With r2SCAN+rVV10, we obtain for a (20-1) slab of monoclinic K2SmP2S7 (C2) (S termination above SmS3) (remark: 4f levels left out) a calculated gap at face of 2.60 eV. Calculations on the (021) surface of Mg2Nb2O7 (C2/m) (ending in O over O) with r2SCAN meta-GGA yield a calculated gap at face of 3.36 eV. Calculations on a (110) slab of orthorhombic dizinc titanate (Zn2TiO4) (Imma) (half a layer of Zn termination above ZnTiO4) with r2SCAN meta-GGA yield a calculated gap at face of 1.86 eV. Calculations on a (10-12) slab of hexagonal ScAl3C3 (P63/mmc) (half a layer of C termination above Al) with r2SCAN meta-GGA yield a calculated gap at face of 0.29 eV. Calculations on a (100) slab of orthorhombic silver metagermanate (Ag2GeO3) (Cmc21) (AgO termination above GeO) with r2SCAN meta-GGA yield a calculated gap at face of 0.30 eV.